Simulation summary

free pair of neutral nickel and krypton atoms, unrestricted formalism, lowest electronic state obtained
functional: scalar-relativistic Hartree-Fock
remark: unlike r2SCAN's
net number of unpaired spins (0.4 Å apart): 4
net number of unpaired spins (1.5 Å apart): 2
net number of unpaired spins (1.6 Å apart): 2
net number of unpaired spins (1.8 Å apart): 2
net number of unpaired spins (2 Å apart): 2

Ta impurity at the bcc-Mo Σ11(113)[1-10] STGB, 1 solute atom per 0.99 nm²
functional: r2SCAN meta-GGA
remark: not checked against measurements
free-surface segregation energy from a substitutional site in bulk Mo (negative if bound) (solute left where the cleavage finds it): 0.19 eV

α-AlF3(01-12) at its fivefold site, ligand transfer F* + GeCl4 → Cl* + GeFCl3, which hands Cl to a top Al atom (originally bonded to 5 F), 1.92 nm² cell
functional: ωB97M-V//r²SCAN+rVV10
remark: r2SCAN+rVV10 missed its lab check on barriers; a lower path may exist; the ligand ends on another atom
overall barrier (largest rise from any state to a later one, desorption included): 1.12 eV

Si–Si bond rupture in aqueous medium with H3PO4 as the etching species (silicon represented by the cluster Si(OH)3–SiH3), 3 additional explicit water molecules, 1 M etchant, associative mechanism
functional: r²SCAN-D4/SMD//B3LYP-D4
remark: this method missed its lab check; in ωB97M-V/SMD it lies below a neighboring minimum, so is no barrier from that side; the vibrations don't confirm a saddle
Gibbs energy of the first transition state relative to the separated reactants (Si-O forms, 25 °C): 48.3 kJ/mol

InGaZnO4 (amorphous, quench rate = 270 K/ps), Ga atom (with a share of the trapped electrons; neighbours O at 1.86, 1.86 and 1.88 Å; nearest metal Zn at 2.45 Å; 1.96 Å from the defect) at an O vacancy (charge 0; the missing O was bonded to 1 In, 1 Ga and 1 Zn; nearest metals Zn at 1.3 Å, Ga at 2.0 Å, In at 2.4 Å, Ga at 3.2 Å and Ga at 3.5 Å)
functional: LAK ΔSCF on r²SCAN geometries
remark: not checked against measurements; a learned potential made the glass
core-level Ga 2p binding-energy shift (relative to its element's mean in the defect-free film): -0.42 eV

an adlayer of atomic Co on Co/Si-terminated CoSi2(110), 1.21 nm² cell
functional: rev-vdW-DF2
remark: lies above a mixture of thinner and denser layers in rev-vdW-DF2; may be far too high, as forms that rebuild the surface were set aside
work function (17.3 per nm²): 4.92 eV
mean Bader charge per adsorbate (17.3 per nm²): -0.17 e

RhAl [Pm-3m], W on Rh's site
functional: r²SCAN + defect scattering theory
remark: not checked against measurements
residual resistivity in the dilute limit: 16.2 μΩ cm per at.%

Zn in place of one Al atom in the top plane of the Al-terminated Al3Ta(110) surface
functional: r²SCAN+rVV10 on rescaled rev-vdW-DF2 geometries
remark: the same calculation in rev-vdW-DF2 missed its lab check on pure metals
substitution energy (Zn taken from solid Zn, Al returned to solid Al): 0.23 eV
segregation energy (from the like site 5.3 Å deep, negative if this site is favored): -0.23 eV

In-Ga-Zn oxide (amorphous, 4:1:1 metal atomic ratio), O atom (of those within 4 Å) whose 1s level changes most at an O vacancy holding one H (charge +1)
functional: r²SCAN ΔSCF
remark: not checked against measurements; a learned potential made the glass; some sites include a lasting rearrangement of the glass
scatter (1σ) of the core-level O 1s binding-energy shift (over 12 sites): 0.31 eV

adsorbed TiCl3 on Si–Ti-terminated C54-TiSi2(131) (lattice constants ordered a < b < c)
functional: optB88-vdW//rev-vdW-DF2
remark: the same calculation in rev-vdW-DF2 missed its lab check on binding energies
harmonic free energy of adsorption at 10 Pa (200 °C): -3.01 eV
harmonic free energy of adsorption at 10 Pa (300 °C): -2.73 eV
harmonic free energy of adsorption at 10 Pa (400 °C): -2.46 eV

amorphous gallium zinc oxide with an atomic Ga:Zn ratio of 1:1, O atom (bonded to 3 Ga and 1 Zn; to 2 Ga and 1 Zn without the defect; 2.72 Å from the defect) at an O vacancy holding one H (charge -1; as H on metal; the missing O was bonded to 2 Ga and 2 Zn; nearest metals Zn at 1.9 Å, Ga at 2.1 Å, Ga at 2.1 Å, Zn at 2.2 Å and Zn at 3.2 Å)
functional: r2SCAN meta-GGA
remark: such values missed their lab check; a learned potential made the glass; metals trap two of the electrons, and in HSE06 such forms are almost never as stable as charge +1
quadrupole coupling C_Q of ¹⁷O: -3.94 MHz
field-gradient asymmetry η: 0.38

the reaction cyclo[CH(O)CHCH2CHCHCH]* → cyclo[CCH(O)CHCH2CHCH]* + H* on Ir(211)
functional: rev-vdW-DF2
C-H distance in the transition state (breaking bond): 1.43 Å
magnitude of the transition state's imaginary frequency (rigid slab): 616 cm-1
net Bader charge on the adsorbate in the transition state: -0.69 e
zero-point correction to the forward barrier: -0.14 eV

free pair of neutral zinc and tin atoms, lowest electronic state found, head-on collision, vs. center-of-mass energy
functional: scalar-relativistic MP2
remark: not checked against measurements
distance of closest approach (at 1 eV): 2.047 Å
distance of closest approach (at 3 eV): 1.872 Å
distance of closest approach (at 10 eV): 1.624 Å
distance of closest approach (at 30 eV): 1.376 Å
distance of closest approach (at 100 eV): 1.111 Å
distance of closest approach (at 300 eV): 0.879 Å

gas-phase dissociative electron attachment e⁻ + ZrCpF3 → ZrF3 + Cp⁻
functional: ωB97M-V//ωB97X-D3(BJ)
remark: not checked against measurements
thermochemical threshold energy at 0 K: 2.41 eV

the reaction Ta(N(CH3)2)N* → TaN* + N(CH3)2* on N-terminated ε-TaN(10-11)
functional: r²SCAN+rVV10//rev-vdW-DF2
remark: this method puts whole depositions too far uphill
reaction energy (each species adsorbed separately): 0.21 eV

gas-phase reaction IrF5 → IrF4 + F
functional: a collision-limit estimate on ωB97M(2)//PBE0-D3(BJ)
remark: not checked against measurements
log10 of an upper bound on the high-pressure rate constant in s⁻¹ (200 °C): -3.7
log10 of an upper bound on the high-pressure rate constant in s⁻¹ (300 °C): -0.2
log10 of an upper bound on the high-pressure rate constant in s⁻¹ (400 °C): 2.2